{"compound": "α-cristobalite SiO2(101) slab bearing 4.9 single silanols (≡Si-OH) per square nanometer of surface", "system": "band of the bend of OH bonded to Al and Hf (one mode per cell) at the reacting site after the step Hf-O-H* + AlMe3 → Hf-O-AlMe2* + CH4 (earlier: HfCl4 binds at O-H and loses Cl as HCl, then H2O replaces the grafted group's Cl with OH, releasing HCl (three times)), simulation cell of 1.6 nm²", "method": "rev-vdW-DF2", "remark": "such values missed their lab check in r2SCAN+rVV10; the product may have lower forms", "harmonic frequency [cm^-1]": 773}
{"compound": "gas-phase silylation Ni(Me-amd)2 + SiH4 → Ni(Me-amd)(SiH3) + HMe-amd", "system": "HMe-amd: N,N'-dimethylacetamidine, Me-amd: N,N'-dimethylacetamidinate", "method": "transition-state theory with Eckart tunneling on r²SCAN-D4//ωB97X-D3(BJ)", "remark": "not checked against measurements; needs a change of spin, so may be far slower", "triplet-channel log₁₀[k∞(100 °C)/(cm³ molecule⁻¹ s⁻¹)]": -22.6, "triplet-channel log₁₀[k∞(200 °C)/(cm³ molecule⁻¹ s⁻¹)]": -20.2, "triplet-channel log₁₀[k∞(300 °C)/(cm³ molecule⁻¹ s⁻¹)]": -18.6, "triplet-channel log₁₀[k∞(400 °C)/(cm³ molecule⁻¹ s⁻¹)]": -17.5}
{"compound": "Si2CN4", "space_group": "Aea2", "system": "K on Si's site", "method": "r2SCAN", "shortest K–N bond length, q = -2 [angstrom]": 2.54, "Δr(K) from the lattice site, q = -2 [angstrom]": 1.61, "shortest K–N bond length, q = -3 [angstrom]": 2.50, "Δr(K) from the lattice site, q = -3 [angstrom]": 1.37}
{"compound": "heavily cadmium-doped AlP (F-43m, 1.5×10²¹ dopant atoms/cm³ on 6.25% of the aluminum sites)", "system": "periodic neutral impurities, r2SCAN lattice of the undoped host, spin-orbit coupling neglected", "method": "TASK on r²SCAN geometries", "remark": "not checked against measurements", "E_VBM − EF of the pure host at equal hole concentration with a homogeneous compensating background charge [eV]": 0.211}
{"compound": "monoclinic ZrO2", "system": "complex of a missing oxygen atom and zirconium-site titanium (v_{O}–Ti_{Zr}), charge +1, spin 1/2, on the O site with 3 Zr at a mean 2.09 Å, about C1 symmetry, nucleus: Zr with 6 O at 2.00 to 2.25 Å, 3.59 Å from the atom with the most spin", "method": "r²SCAN on HSE06 geometries", "remark": "hardly checked against measurements for such a metal; the isotropic part lacks core polarization; in a test radical the isotropic part was over 25% off the all-electron value", "⁹¹Zr anisotropic hyperfine coupling constant b (A∥ = a + 2b) [MHz]": -1.44}
{"compound": "amorphous In2O3", "system": "O atom (bonded to 3 In at 2.05 to 2.21 Å), defect-free, quenched sample 7", "method": "r2SCAN", "remark": "such values missed their lab check; a learned potential made the glass", "oxygen-17 quadrupolar coupling C_Q [MHz]": -5.17, "EFG asymmetry parameter η": 0.55}
{"compound": "CaF2(111)", "system": "ligand transfer F* + HBr → Br* + HF, which hands Br to a top Ca atom (originally bonded to 7 F), 1.52 nm² cell", "method": "rev-vdW-DF2//r²SCAN+rVV10", "remark": "r2SCAN+rVV10 missed its lab check on barriers; a barrierless path may exist; a higher saddle may lie on the way; the saddle covers only a later part of the step", "activation barrier from the start of the path [eV]": 0.10, "ETS relative to the separated reactants [eV]": -0.21}
{"compound": "WC", "space_group": "#187", "system": "Br trapped at a vacancy of W, bromine with 6 C and 2 W in its coordination shell", "method": "r2SCAN", "remark": "rough, from a coarse k-mesh", "relaxation volume [Å^3]": 5.1}
{"compound": "clean Nb(100)", "system": "recoil ejection of Nb from the surface, primary knock-on atom: outermost Nb with 9 Nb–Nb bonds to the surface, 7.7 eV along the outward normal, 0.87 nm² simulation cell, 0 K, one trajectory", "method": "r²SCAN molecular dynamics", "out-of-plane kinetic energy of the niobium atom at 14.4 fs [eV]": 6.94, "out-of-plane kinetic energy of the niobium atom at 26.64 fs [eV]": 5.84, "out-of-plane kinetic energy of the niobium atom at 43.04 fs [eV]": 4.42, "out-of-plane kinetic energy of the niobium atom at 62.16 fs [eV]": 3.13, "out-of-plane kinetic energy of the niobium atom at 80.99 fs [eV]": 2.25, "out-of-plane kinetic energy of the niobium atom at 108.39 fs [eV]": 1.45}
{"compound": "wurtzite AlN with Ca on 16.7% of the cation sites and Ti on 16.7% of the cation sites", "system": "(0001) film at +3% biaxial strain, one quasi-random Al32Ca8Ti8N48 cell, uniform polarization reversal through the layered hexagonal structure", "method": "r²SCAN+rVV10", "remark": "not checked against measurements", "switching barrier Eb [meV per formula unit]": 160.9, "energy difference between the reversed and initial states at fixed dopant positions [meV per formula unit]": -6.0, "Ps along c (ΔP/2) [μC cm⁻²]": 103.0}
{"compound": "the aqueous half-reaction [GeF2(OH)3]⁻ + 2 H⁺ + 2 e⁻ ⇌ [GeF2(OH)]⁻ + 2 H2O", "method": "r²SCAN-D4/SMD//B3LYP-D4 with no outer waters", "remark": "the same calculation in ωB97M-V/SMD missed its lab check; the method's mean absolute error on like measurements is 0.26 V", "E° vs SHE [V]": -0.26}
{"compound": "amorphous mixed oxide of indium, gallium and zinc in the atomic proportions 1:3:2", "system": "O atom (of a hydroxyl; neighbours Ga at 1.92 Å (which has 5 O), In at 2.18 Å (5 O); H at 0.980 Å; 0.98 Å from the defect) at interstitial H (charge +1; as a hydroxyl; nearest metals Ga at 2.5 Å, In at 2.6 Å, Zn at 2.7 Å, Ga at 2.9 Å and Ga at 3.3 Å)", "method": "r²SCAN with half a core hole", "remark": "such values missed their lab check; a learned potential made the glass", "defect-induced shift of the same atom's O K-edge onset [eV]": 2.12, "change in oxygen K-edge X-ray absorption centroid energy from that of the same atom without the defect [eV]": 1.09}
{"compound": "rutile TiO2", "space_group": "P42/mnm", "system": "Co on Ti's site", "method": "r2SCAN", "number of unpaired electrons in the +1 charge state": 2, "number of unpaired electrons in the 0 charge state": 1, "number of unpaired electrons in the -2 charge state": 3, "number of unpaired electrons in the -3 charge state": 2, "Co site-projected magnetic moment inside the PAW augmentation sphere, defect charge +1 [μ_B]": 1.04, "Co site-projected magnetic moment inside the PAW augmentation sphere, defect charge 0 [μ_B]": 0.84}
{"compound": "reaction SiH3CH3* → SiH2CH3* + H* on Si-terminated IrSi(011) (axes b < a < c) precovered with 2.5 CH2CHCH2 per nm²", "system": "A = 1.57 nm²", "method": "rev-vdW-DF2", "remark": "this method missed its lab check on clean surfaces' barriers", "transition-state energy relative to the adsorbed reactant [eV]": 0.23, "reverse activation barrier from the separately adsorbed products [eV]": 2.21}
{"compound": "zinc-blende GaP", "space_group": "F-43m", "system": "vacancy of Ga next to interstitial H, charge -2, atom: P with 1 H at 1.42 Å and 3 Ga at 2.36 Å, 1.4 Å from the defect", "method": "HSE06 ΔSCF on r²SCAN geometries", "remark": "such values missed their lab check, which had only other elements; one k-point can split like atoms by about 0.3 eV", "P 2p core-level shift (CLS) referenced to the ideal bulk crystal [eV]": -0.15}
{"compound": "[WF4(H2O)2](aq)", "system": "octahedral, S = 1", "method": "ωB97M-V/SMD//B3LYP-D4 with 12 explicit outer waters", "total IAO charge on the outer water molecules [e]": 0.30}
{"compound": "TiN", "space_group": "Fm-3m", "system": "Be migration by the vacancy mechanism, on Ti's site, paired with a vacancy of Ti, rich limits set by the pure elements or spontaneous vacancies, ignoring other compounds", "method": "r2SCAN", "remark": "this method missed its lab check; diffusion in real samples may be far faster", "Ea for diffusion, equilibrium cv, Ti-rich [eV]": 5.16, "Ea for diffusion, equilibrium cv, N-rich [eV]": 2.95}
{"compound": "diffusion of C within the plane of the Σ3 (112)/[1-10] symmetric tilt GB of FCC Rh", "method": "PBEsol", "remark": "the same calculation in r2SCAN missed its lab check", "diffusion barrier of interstitial C along [1-10] [eV]": 0.56, "diffusion barrier of interstitial C along [11-1] [eV]": 2.18}
{"compound": "GaAlSb2", "space_group": "#115", "system": "zinc interstitial (Zn_{i}), ordered alloy", "method": "r²SCAN+rVV10", "remark": "this charge state isn't settled", "shortest Zn–Sb bond length, q = +2 [angstrom]": 2.66, "shortest Zn–Al bond length, q = +1 [angstrom]": 2.64}
{"compound": "monoclinic HfO2(010) between W(110) electrodes with 5.6 more O per nm²", "system": "W atom (bonded to 1 H at 1.87 Å and 10 W at 2.61 to 3.27 Å; bonded to the added H; in the electrode's outer plane) at H on O's site (1.8 Å into the monoclinic HfO2(010) from the electrode's outer plane) in a stack", "method": "r²SCAN ΔSCF", "remark": "atoms' shifts narrowly missed their lab check; one small model of the interface; includes a wider rearrangement of the stack", "W 4f7/2 BE (vs. EF, calibrated to one measured line) [eV]": 30.72, "W 4f binding energy shift with respect to the average peak position within the electrode without the defect [eV]": -0.37}
{"compound": "reaction Rh(CH2CHCH2)(CO)2* → Rh(CO)2* + CH2CHCH2* on Si-terminated MnP-type RhSi(011) (axes b < a < c) precovered with 12.6 H per nm²", "system": "A = 1.58 nm²", "method": "rev-vdW-DF2", "remark": "this method missed its lab check on clean surfaces' barriers; the layer rearranges into a higher form than its reference, and a lower one may exist; the surface itself rearranges; only an estimate, as no saddle converged", "transition-state energy relative to the adsorbed reactant [eV]": 0.51}
{"compound": "the reaction Ru(acac)2(CO)2* → Ru(CH3C(O)CHC(CH2)O)(acac)(CO)2* + H* on Ru(10-15) precovered with 5.9 O per nm²", "system": "1.69 nm² cell, acac: acetylacetonate", "method": "rev-vdW-DF2", "remark": "this method missed its lab check on clean surfaces' barriers; the layer rearranges into a higher form than its reference, and a lower one may exist; the search may have missed a lower arrangement of the layer", "transition-state energy relative to the adsorbed reactant [eV]": 1.03, "ETS − E(gas-phase reactant) [eV]": -0.96}
{"compound": "cubic Y2O3", "space_group": "Ia-3", "system": "Al on Y's site next to a vacancy of O, charge -2, on the Y site with 6 O at 2.25 to 2.33 Å", "method": "r2SCAN", "remark": "the vacancy's electrons may be shared out unevenly", "Bader effective charge of an individual O atom at a distance of 2.3 Å from the defect center [e]": -1.59, "Bader effective charge of an individual O atom at a distance of 2.4 Å from the defect center [e]": -1.58, "Bader effective charge of an individual O atom at a distance of 2.8 Å from the defect center [e]": -1.45, "Bader effective charge of an individual O atom at a distance of 2.9 Å from the defect center [e]": -1.45, "Bader charge on a single Y atom at 3.0 Å from the defect centre, the lower of 2 distinct values there [e]": 1.93, "net Bader charge of one yttrium atom located 3.0 Å from the center of the defect, for the higher-valued of 2 kinds of site there [e]": 2.08}
{"compound": "a Ge dangling bond (backed by three O) with added O near the interface of GeO2 on Ge(001)", "system": "3.6 Å into the amorphous GeO2 from interface 2", "method": "HSE06", "remark": "one site in one model; the passivant also bonds to other atoms", "total spin magnetization in charge state +1 [μ_B]": 0.00, "distance from the O atom to its nearest bonded neighbor, Ge, in the +1 charge state [angstrom]": 1.733, "net atomic charge on the O atom from IAO population analysis, charge state +1 [e]": -0.83}
{"compound": "Ta2AlC", "space_group": "#194", "system": "vanadium diffusion by exchange with a vacancy, on the Al sublattice, in a pair with one Al vacancy", "method": "RPBE on r²SCAN geometries", "remark": "the same calculation in r2SCAN missed its lab check", "extrinsic diffusion activation energy (fixed vacancy concentration) [eV]": 1.15}
{"compound": "Mo", "space_group": "#229", "system": "N-N pair (interstitial N), 108-site cell, pair separation 2.83 Å, 2 common host neighbours, 6 Mo neighbours for each N", "method": "RPBE on rescaled r²SCAN geometries", "remark": "not checked against measurements; the interaction reaches far, so further shells and periodic images may matter", "binding energy (positive for attraction) [eV]": 0.286}
{"compound": "Mo3Si", "space_group": "#223", "system": "B trapped at a vacancy of Si, B coordinated by 12 Mo", "method": "r2SCAN", "smallest ħω of the three localized B modes in a rigid host lattice [meV]": 30, "second-lowest of the three local vibrational mode energies of B (host atoms fixed) [meV]": 30, "highest of the three localised-mode energies of boron (frozen host) [meV]": 30}
{"compound": "Al substituting for Ni at the coincidence interface of Si-terminated NiSi2(111) with N-terminated TiN(111)", "system": "solute in place of Ni, 2.2 Å away from the interface plane, areal density one solute per 0.88 nm², 7:12 cell matching, rotation angle 10.9°, TiN in-plane strains of -2.8% and -2.8%", "method": "r2SCAN", "remark": "not checked against measurements; an idealized interface, with no sites tried inside the TiN", "ΔE_seg from a substitutional site in bulk NiSi2 (negative = attractive) [eV]": -1.35}
{"compound": "aqueous-phase reaction [SiH2(OH)(BH3)]⁻ + HOCl → [SiH2(OH)(OBH3)]⁻ + HCl", "system": "1 M in pure H2O, no dissociation, no explicit solvent waters", "method": "ωB97M-V/C-PCM//B3LYP-D4", "remark": "checked against only a few measurements; continuum solvation is poor at so high a charge", "free-energy change ΔG from reactants to products at 25 °C [kJ mol⁻¹]": -393.6}
{"compound": "hafnon (HfSiO4)", "system": "complex of the hydrogen interstitial and silicon-site boron (H_{i}–B_{Si}), charge -1, spin 1/2, about C1 symmetry, nucleus: Si with 4 O at 1.65 to 1.69 Å, 2.49 Å from the atom with the most spin", "method": "DD-PBE0 on HSE06 geometries", "remark": "this charge is never the stable one", "Voronoi atomic spin population ρ [electrons]": 0.149}
{"compound": "hydroxylated α-Al2O3(0001) (15.3 bridging OH nm⁻²)", "system": "reaction O-H* + Si3H8 → O-SiH2(SiH3)* + SiH4 (first ligand exchange), simulation cell of area 1.37 nm²", "method": "RPBE//r²SCAN+rVV10", "remark": "not checked against measurements", "reactant adsorption energy (negative if bound) [eV]": 0.38, "E(separated products) − E(separated reactants) [eV]": 1.21, "final-state energy with the by-product desorbed, referenced to the isolated reactants (best site found) [eV]": -0.27, "energy of reaction with all products still adsorbed, relative to the isolated reactants [eV]": 1.36, "E_des of the gas-phase product [eV]": -0.15}
{"compound": "gas-phase dissociation Mg(OH)(Me-amd)⁺ → Mg(Me-amd)⁺ + OH", "system": "Me-amd: N,N'-dimethylacetamidinato", "method": "ωB97M-V//ωB97X-D3(BJ)", "remark": "not checked against measurements", "reaction energy for dissociation at 0 K [eV]": 3.06}